DFT results

r²SCAN gives the (0001) surface of Mo3N3H [P321] a work function of 3.04 eV.
r2SCAN+rVV10 predicts that Pd6Ge2Bi [P-62m] has a ΔE_f of -0.37 eV per atom.
the study of adsorption in HSE06 (starting from r2SCAN's structures) predicts that the (110) surface of RbNaNiAs2 [Cmcm, orthorhombic] (slab: large) has a CO adsorption energy (HSE06) of -0.18 eV.
r2SCAN+rVV10 gives ZnBeTe2 [Pna21] an incompressibility of 56 GPa.
r²SCAN gives orthorhombic LaGaO3 [Pnma, orthorhombic] an E_b (hydrogenic donor) of 12.03 meV, an effective Bohr radius of a hydrogenic donor of 22.2 Å and a static dielectric constant for point-charge screening of 26.9.
r²SCAN gives the (100) surface of RbOCN [Ima2, orthorhombic] a surface energy of 0.26 J/m².
r²SCAN predicts that MgBe2(PO4)2 [P21/c] has an energy relative to competing phases of -7 meV per atom.
r²SCAN predicts that MnFeCo2Si6 [Immm, orthorhombic] has an elastic shear modulus of 98 GPa and a Young modulus of 254 GPa.
r²SCAN gives Mg2Zr5N8 [F222] a cell volume per atom of 12.5 A^3/atom.
HSE gives AuZn16Ge8Si8As31 [P1, triclinic] a cell volume per atom of 22.3 A^3/atom.
r2SCAN+rVV10 predicts that NH4Mo3S6·NH3 [Pm, monoclinic] has a ΔE_f of -0.63 eV per atom.
HSE gives Cu4ZnSi2S7 [Cc, monoclinic] a calculated VBM–CBM gap of 1.59 eV.